{"formula": "HfTiCu3", "sg": "P4/nmm", "case": "(100) surface, 6.3 Å film", "xc": "r²SCAN", "surface energy per unit area [J/m²]": 2.2}
{"formula": "Sn3Si3N8", "sg": "Cc", "xc": "GGA-PBEsol", "Hill-averaged shear modulus GH [GPa]": 66.02, "Young's modulus (Voigt–Reuss–Hill average) [GPa]": 173.1, "highest zone-center phonon frequency of the computed cell [cm⁻¹]": 980.2, "Hill-averaged Poisson ratio": 0.311, "Vickers hardness (empirical model) [GPa]": 9.969, "vL (polycrystal) [km/s]": 7.006}
{"formula": "InSTe", "sg": "#63", "case": "(110) slab, t_film = 11.3 Å", "xc": "mBEEF", "WF [eV]": 5.2}
{"formula": "Al2Ga2PSb3", "sg": "#8", "case": "(010) slab, t_film = 10.5 Å", "xc": "r²SCAN", "ionization potential [eV]": 5.0}
{"formula": "BiBrSe", "case": "neutral V_{Br} center in a sheet, supercell of 36 atoms", "xc": "sX-LDA", "calculated widest gap in the density of states around EF [eV]": 1.210, "calculated HOMO-LUMO energy gap ΔEHL [eV]": 0.309, "net spin magnetic moment per cell [μB]": 1}
{"formula": "Mg3Pd4Al2", "sg": "P-3m1", "case": "(11-20) surface, 8.7 Å film", "xc": "r2SCAN+rVV10", "remark": "doubtful", "average DOS within approximately ±0.2 eV of the Fermi level [states/eV per atom]": 0.441}
{"formula": "Ga2Pt2ScZn2", "sg": "#166", "case": "neutral Sc_{Ga} center, supercell of 28 atoms", "xc": "GGA-PBEsol", "average DOS within approximately ±0.4 eV of the Fermi level [states/eV per atom]": 0.434}
{"formula": "Ca5In4Zn", "sg": "#123", "case": "(110) slab, t_film = 5.3 Å", "xc": "r²SCAN", "remark": "doubtful: the cells may differ in a second way, such as a distortion that only some of them made, so their differences needn't come from the stated change", "⟨dNN⟩ [Å]": 3.203, "film thickness measured between the outermost atomic centers [Å]": 3.405}
{"formula": "Fe2Au4Pd3", "sg": "C2/m", "xc": "BLYP", "magnetic moment [μB/atom]": 0.8}
{"formula": "BiHf2SbTi2", "sg": "#107", "case": "(100) slab, t_film = 7.9 Å", "xc": "HISS", "remark": "doubtful: it includes the strain energy of another functional's geometry", "surface energy per unit area [J/m²]": 1.8}
{"formula": "AgMnSe2", "sg": "#164", "case": "neutral V_{Se} center, 36-atom simulation cell, with respect to the elemental phases", "xc": "r2SCAN+rVV10", "energy of formation [eV]": 1.4}
{"formula": "K2S2Sc2SeTe", "sg": "#8", "xc": "r²SCAN", "average distance from Te to its 3 nearest neighbors [Å]": 2.908, "average distance from Se to its 3 nearest neighbors [Å]": 2.727}
{"formula": "NiSn3", "sg": "P63/m", "xc": "BLYP", "remark": "doubtful: it includes the strain energy of another functional's geometry", "E_form [eV per atom]": 0.2}
{"formula": "La6RhZn2", "sg": "#189", "case": "neutral O_{i} center, supercell of 27 atoms", "xc": "GGA-PBEsol", "average DOS within approximately ±0.4 eV of the Fermi level [states/eV per atom]": 1.122}
{"formula": "Cl4Ta", "sg": "#12", "case": "neutral V_{Cl} center (site 1 of 3), supercell size: 40 atoms, chemical potential limit: Cl-rich", "xc": "optB88-vdW", "remark": "doubtful: it includes the strain energy of another functional's geometry", "energy of formation [eV]": 4.2}
{"formula": "PdF3", "sg": "P321", "xc": "GGA-PBEsol", "calculated band gap [eV]": 0.0}
{"formula": "AgGa2Pt3", "sg": "#123", "case": "(110) slab, t_film = 8.1 Å", "xc": "TASK", "WF [eV]": 4.5}
{"formula": "Mo2S3Te5V2", "sg": "#156", "case": "neutral v_{Te} center (site 5 of 5), supercell of 36 atoms", "xc": "r²SCAN", "average DOS within approximately ±0.4 eV of the Fermi level [states/eV per atom]": 0.221, "spin polarization around the Fermi energy [%]": 17.57, "net spin magnetic moment per cell [μB]": 7.992, "maximum spin magnetic moment on a single atom [μB]": 1.708}
{"formula": "In3N6Sc2Y", "sg": "#123", "case": "neutral V_{Y} center, 48-atom simulation cell, with respect to the elemental phases", "xc": "BLYP", "remark": "doubtful: it includes the strain energy of another functional's geometry", "energy of formation [eV]": 8.0}
{"formula": "Cu3TaZn2", "sg": "#123", "xc": "SG4", "average DOS within approximately ±0.4 eV of the Fermi level [states/eV per atom]": 0.415}
{"formula": "CrMnV4", "sg": "#123", "case": "(110) slab, t_film = 6.1 Å", "xc": "HSE12s", "calculated band gap [eV]": 0.0}
{"formula": "CsCu2Na2P2Rb", "sg": "#6", "xc": "GGA-PBEsol", "theoretical density [g/cm³]": 3.542, "⟨dNN⟩ [Å]": 2.709, "lattice parameter along the a axis [Å]": 6.256, "b-axis length [Å]": 5.255, "c lattice constant [Å]": 6.566, "angle β between the conventional lattice vectors a and c [deg]": 100.1}
{"formula": "DyNi2P2", "sg": "I4/mmm", "xc": "GGA-PBEsol", "mean atomic volume [A^3/atom]": 14}
{"formula": "CaHSbZn", "sg": "#160", "case": "(11-20) slab, t_film = 4.3 Å", "xc": "HSE", "film thickness measured between the outermost atomic centers [Å]": 2.916, "minimum interatomic distance [Å]": 1.683}